DFT results

- Na2VCS in P-6m2, No. 187: GGA-PBEsol atomic volume 19 Å^3/atom
- Sr4Fe6WO16 in Fmm2: PBE+U E_form -2.3 eV per atom